DFT (PBEsol) run on amorphous SiO2 with 4.1 OH per nm², band of the scissor of CH2 bonded to C and O (mixed with the antisymmetric deformation of CH3 bonded to C; one mode per cell) at the reacting site after the step O-H* + SiMe3(OEt) → O-SiMe2(OEt)* + CH4, 1.5 nm² cell (remark: not checked against measurements; one small patch, and a learned potential made the glass; the product may have lower forms; rough, from few k-points) finished: absolute IR intensity A per cell (E ∥ surface, both directions summed) = 4.6 km/mol
r2SCAN ΔSCF on HSE06 geometries run on monoclinic HfO2(001) film on an amorphous SiO2 substrate, O atom (bonded to 2 Si at 1.63 Å with an angle of 135°; 4.0 Å from the defect's centre; 4.5 Å into the amorphous SiO2 from the other interface) at interstitial H (charge +1; 6.7 Å into the amorphous SiO2 from the interface) in a stack (remark: atoms' shifts narrowly missed their lab check; one small model of the interface; includes this model's interface dipole) finished: ΔEB(O 1s) relative to the average inside defect-free monoclinic HfO2 = 2.77 eV
PBEsol on r2SCAN geometries run on RuSi (Pm-3m), vacancy-mediated W diffusion, substituting for Si, as a complex with a vacant Si site (remark: the same calculation in r2SCAN missed its lab check; may not be converged with the cell's size; an upper bound) finished: extrinsic diffusion activation energy (fixed vacancy concentration) = 3.40 eV
DFT (PBEsol) run on Cr at the Σ17 (530)[001] STGB in bcc Mo, A = 0.87 nm² per solute (remark: only its sign in r2SCAN was checked against measurements) finished: Rice-Wang change in cleavage work per impurity atom (negative when embrittling), impurity at its minimum-energy site on either cleaved surface = 0.32 eV
DFT (r2SCAN) run on AlN (P6_3mc), Cd_Al at an a-type edge threading dislocation, Burgers vector 1/3⟨11-20⟩, line along [0001], glide plane (1-100), core structure: 4 ring, one defect per 10.0 Å of line finished: Cd nearest-neighbour distance at the dislocation core (q = -1) = 2.32 Å, q_Löwdin(Cd) at the dislocation core, defect charge q = -1 = 1.53 e, distance from the dislocation core center to the most stable site, q = -1 = 0.5 Å, Voronoi excess volume, before segregation, of its most favourable core site at charge -1 = 8.5 %
hybrid DFT (HSE06) run on SiO2 on the polar faces of GaN, Si atom (bonded to 3 O at 1.63 to 1.65 Å and 1 Si at 2.36 Å; 1.5 Å from the defect's centre; 4.3 Å into the amorphous SiO2 from the interface at the N face (000-1) of GaN) at an O vacancy (charge 0; 4.1 Å into the amorphous SiO2 from the interface at the N face (000-1) of GaN) in a stack (remark: one small model of the interface) finished: IAO-derived net atomic charge q(Si) in the ground state = 1.39 e
r2SCAN+rVV10 run on Ru(0001) (clean), loss peak (mostly the symmetric C-H stretch of CH3 bonded to C) in the infrared difference spectrum (after less before, reacting groups only, field normal to the surface, 20 cm-1 line width) of the step Et* → CH2=CH2* + H* (earlier: Et is adsorbed alone), 1.0 nm² supercell (remark: not checked against measurements; the product may have lower forms) finished: integrated IR intensity of a single line as high as the loss peak, per cell = 15 km/mol
PBEsol ΔSCF on HSE06 geometries run on Si(001)–Si3N4 interface, Si atom (bonded to 4 Si at 2.30 to 2.48 Å; 3.5 Å from the defect's centre; 2.6 Å into the Si from the interface) at an N dangling bond (backed by two Si) with added H (charge +2; 0.1 Å into the amorphous Si3N4 from the interface) in a stack (remark: atoms' shifts narrowly missed their lab check; one small model of the interface; includes a wider rearrangement of the stack; the frozen core made Si's shifts 12% too large in test molecules) finished: Si 2p binding energy minus its mean over interior atoms of the silicon without the defect = 0.43 eV, initial-state part of ΔEB(Si 2p) w.r.t. the mean EB of interior sites in the Si with the defect absent = 0.61 eV, final-state shift ΔEFS(Si 2p) from the mean line inside defect-free Si = -0.18 eV
RPBE on r2SCAN geometries run on Ru2Al3 (I4/mmm), Au migration by the vacancy mechanism, on Ru's site, paired with a vacancy of Ru, rich limits set by the pure elements or spontaneous vacancies, ignoring other compounds (remark: the same calculation in r2SCAN missed its lab check; an upper bound; diffusion in real samples may be far faster) finished: activation energy for diffusion including vacancy formation in the ruthenium-rich limit = 5.23 eV, activation energy for diffusion including vacancy formation in the aluminum-rich limit = 3.55 eV
hybrid DFT (HSE06) run on MgO, V_Mg-Na_Mg associate, charge +1, spin 2, about C2v symmetry, nucleus: Mg with 6 O at 2.00 to 2.23 Å, 4.7 Å from the atom with the most spin, mean of 2 alike (remark: the isotropic part lacks core polarization) finished: ²⁵Mg isotropic hyperfine coupling constant = 1.47 MHz, b(²⁵Mg) = (A∥ − a)/2 = -0.21 MHz
ωB97M-V/SMD//B3LYP-D4 run on intermediate in the aqueous cleavage of the Sn-O bond of Sn(CH3)(OH)2-OSn(OH)2CH3 (a cluster model of a tin-oxo resist) by H3PO4, 3 further explicit waters, etchant at 1 mol/L, a path on which the metal first binds the new group; at this point: with the bond whole and a new group other than water on the metal finished: Wiberg bond order between the central Sn and the leaving O = 0.41, IAO charge on the central Sn atom = 1.83 e, IAO charge on the leaving O = -0.84 e
hybrid DFT (HSE06) run on vacancy on the Si site near the SiO2-on-4H-SiC(11-20) interface, at a depth of 2.3 Å in the 4H-SiC from interface 1, site bound to 4 C (remark: one site in one model; this method missed its lab check) finished: E(-2/-3) − EV in terms of the 4H-SiC valence band edge = 3.10 eV, thermodynamic charge-transition level ε(-2/-3) below the conduction-band minimum of 4H-SiC = 0.04 eV, (-2/-3) charge transition level above the VBM of amorphous SiO2 = 5.49 eV, conduction band minimum of amorphous SiO2 minus the (-2/-3) charge transition level = 1.98 eV